Computed values

Crystal & Symmetry & Functional & Remark & Energy of mixing from Na2YScSe4 and Na2YScS4 in the P2/m structure [meV/atom] \\
\hline
Na$_{2}$YScSeS$_{3}$ & Pm & WC & doubtful: it includes the strain energy of another functional's geometry & 1.885 \\